DFT results

- AlZnSbTe (space group R3m), start: r²SCAN: GW (G₀W₀@r2SCAN) calculated band gap 2.22 eV
- Ba3Sr4O7 (space group Immm): r2SCANh calculated band gap 3.65 eV